Simulation summary

Task: estimate the PET-OMAD-S (machine-learned potential) result for P substituting for Te (site 1 of 2) in SnPtS3Te in Cm (1 in 4) (remark: doubtful: it includes the strain energy of another functional's geometry).
Answer: substitution energy E_sub 0.46 eV

Task: estimate the r2SCAN+SOC result for As incorporated on the Te sublattice (site 3 of 3) in a sheet of HfZr2Se3Te3 (1-in-9 replacement) (remark: doubtful: it includes the strain energy of another functional's geometry).
Answer: substitution energy E_sub 0.88 eV

Task: estimate the HSE06 result for K incorporated on the Sr sublattice in SrLaAuSTe2 in Cmcm, orthorhombic (1-in-6 replacement) (remark: doubtful: it includes the strain energy of another functional's geometry).
Answer: substitution energy E_sub 2.45 eV

Task: estimate the r2SCAN result for Pd incorporated on the Si sublattice in α-quartz silica (1-in-18 replacement).
Answer: substitution energy E_sub 11.81 eV

Task: estimate the PET-MAD-S 1.6 (machine-learned potential) result for Sn incorporated on the In sublattice (site 2 of 2) in In2Ga6AsSb7 in P1, triclinic (1-in-6 replacement).
Answer: substitution energy E_sub 0.53 eV

Task: estimate the PBEsol result for Si incorporated on the Sn sublattice in Ta3Sn in Pm-3n, cubic (1-in-8 replacement).
Answer: substitution energy E_sub -0.86 eV

Q: What does r2SCAN+D3(BJ) give for Se incorporated on the Te sublattice (site 2 of 4) in W3VS4Te4 in P3m1, trigonal (1-in-16 replacement)?
A: The substitution energy E_sub is -1.01 eV.

Q: What does PBEsol give for S incorporated on the Te sublattice (site 1 of 3) in Sc4SiTe3 in P2/c, monoclinic (1-in-12 replacement)?
A: The substitution energy E_sub is -1.32 eV.

Task: estimate the PBEsol result for W incorporated on the Mo sublattice (site 2 of 4) in Mo9Pt2Ag in P2/m, monoclinic (1-in-18 replacement).
Answer: substitution energy E_sub 0.13 eV

Q: What does optPBE-vdW give for Ge incorporated on the Ga sublattice in Zr6CuGa2 in P31m, trigonal (1-in-12 replacement) (remark: doubtful: it includes the strain energy of another functional's geometry)?
A: The substitution energy E_sub is -0.66 eV.

Q: What does r2SCAN give for As incorporated on the Se sublattice (site 4 of 5) in Mo3VS3Se5 in P3m1, trigonal (1-in-15 replacement) (remark: doubtful: it includes the strain energy of another functional's geometry)?
A: The substitution energy E_sub is 1.62 eV.

Task: estimate the r2SCAN+SOC result for W incorporated on the Sc sublattice in ScGaAl in P-6m2, hexagonal (1-in-12 replacement) (remark: doubtful).
Answer: substitution energy E_sub 3.19 eV

Task: estimate the MACE-MPA-0 (machine-learned potential) result for Sn incorporated on the Co sublattice in L21 FeCo2Ga (1-in-16 replacement).
Answer: substitution energy E_sub 2.64 eV

Task: estimate the LDA result for Au substituting for Cu in Cu2ZnSnSe4 in I-42m (1 in 8) (remark: doubtful: it includes the strain energy of another functional's geometry).
Answer: substitution energy E_sub 0.85 eV

Task: estimate the r2SCAN+D3(BJ)-ATM result for P incorporated on the As sublattice (site 4 of 4) in In7GaAs4Sb4 in Pm, monoclinic (1-in-8 replacement).
Answer: substitution energy E_sub 0.07 eV

Q: What does r2SCAN give for Si substituting for In in Hf4In2BN in P-3m1 (1 in 8)?
A: The substitution energy E_sub is 0.30 eV.